[r2SCAN meta-GGA] rhombohedral Mn4Co3Al (R3m): mass density = 7.21 g/cm^3, cohesion energy = 4.09 eV/atom, DOS at E_F = 0.32 per eV per atom
[r2SCAN+rVV10] LiBa2InS4 (Ama2): mass density = 4.21 g/cm^3, cohesion energy = 4.36 eV/atom
[r2SCAN meta-GGA] cubic NiMnO3 (Im-3): mass density = 5.81 g/cm^3, ΔE vs. competing phases = 299 meV per atom, cohesion energy = 4.73 eV/atom, DOS at E_F = 0.13 per eV per atom
[r2SCAN meta-GGA] cubic TiFeOsSi (F-43m): mass density = 10.66 g/cm^3, ΔE vs. competing phases = 37 meV per atom, cohesion energy = 6.13 eV/atom